According to AMSET without the carriers' screening of phonons (r²SCAN's bands fitted to HSE06's, with spin-orbit coupling), ordered Mg0.75Hg0.25S (space group #215) has a fraction of electron scattering due to polar phonons in the pure crystal at 900 K of 96 %, a ratio of the maximum n-type power factor along the best axis to the worst-axis power factor at the same carrier concentration (AMSET, 900 K) of 1.0, an n-type PF_max at 900 K (AMSET, best axis) of 3.1 μW/(cm K²), an n-type electrical conductivity from AMSET at a carrier density of 10¹⁹ cm⁻³ and T = 900 K of 33 S/cm and an AMSET carrier mobility at an n-type doping level of 10¹⁹ cm⁻³ and T = 900 K of 21 cm²/(V s).

According to HSE06+D3, P4Se3 (space group Pnma) has a highest Γ-point phonon frequency without LO–TO splitting (HSE06) of 518 cm^-1, a HSE06 differential Raman cross section per unit volume of the most intense peak above 50 cm⁻¹ of 5712.6 10⁻⁹ per cm and steradian, an area of the dominant Raman line normalised to that of the whole spectrum, from the HSE06 hybrid functional of 41 %, a HSE06 Raman efficiency summed over all non-longitudinal modes above 50 cm⁻¹ of 13835.9 10⁻⁹ per cm and steradian and a wavenumber of the most intense Raman band calculated with HSE06 of 371 cm^-1.

At the r²SCAN level, ThGeS (space group #139) shows a computed E_gap of 0.00 eV.

According to r²SCAN+rVV10, Ba4GeAs4 (space group #218) has a bulk elastic modulus of 41 GPa.

At the r²SCAN level, Sc4Co3Al16 (space group P4/mmm) shows an E_f of -0.47 eV per atom.

According to HSE06 with spin-orbit coupling where it matters, over all directions, ZnInON (space group Pca21) (carriers: electrons) has an effective mass of electrons of 0.15 mₑ.

According to r²SCAN, BeVS3 (space group #36) has a mean atomic volume of 23.2 Å3/atom.

According to r²SCAN, Ba3Pb2BiO9 (space group P-1) has a net magnetic moment μ of 0.00 μB per atom.

At the r²SCAN+rVV10 level, LiSn2Te3 (space group P-3m1) shows a crystallographic density D_x of 6.05 g/cc, an energy relative to competing phases of 15 meV per atom, a cohesive energy of 3.15 eV per atom and a total density of states (TDOS) at E_F of 0.42 per eV per atom.

At the r²SCAN level, La3ZnSi3 (space group #44) shows an E_f of -0.76 eV per atom.

According to r²SCAN+rVV10, Cd2AsI (space group #33) has a computed E_gap of 1.16 eV.

At the r²SCAN+rVV10 level, HgCdTeSe (space group R3m) (remark: without scattering by electrons) shows a BTE-calculated LTC along the a axis at room temperature using r2SCAN of 1.02 W m-1 K-1, a κ_L along b at room temperature (r2SCAN, phonon BTE) of 1.02 W m-1 K-1, a c-axis lattice thermal conductivity at room temperature from the Boltzmann transport equation with r2SCAN of 0.70 W m-1 K-1, a mean κ_lat at room temperature with no phonon–isotope scattering (r2SCAN phonon BTE) of 0.92 W m-1 K-1 and a LTC in the direction of easiest heat flow at room temperature from the phonon Boltzmann equation at the r2SCAN level of 1.02 W m-1 K-1.

According to Boltzmann equation in r²SCAN, Sc3SbTe3 (space group #214) (remark: without scattering by electrons) has a κ_L,max/κ_L,min at room temperature (r2SCAN, BTE) of 1.00, a lowest principal lattice thermal conductivity at room temperature from the phonon Boltzmann equation with r2SCAN force constants of 3.83 W m-1 K-1 and an average lattice thermal conductivity at room temperature (r2SCAN) of 3.83 W m-1 K-1.

At the r²SCAN level, Cu2InBSe4 (space group #82) shows a static relative permittivity of 11.8.

According to r²SCAN with the coupling to phonons, Mg2Cd5In5 (space group #12) has a γ (r2SCAN) of 17.89 mJ/(mol K²).

At the r²SCAN+rVV10 level, HgIn2Te2 (space group #11) shows an E_f of -0.27 eV per atom.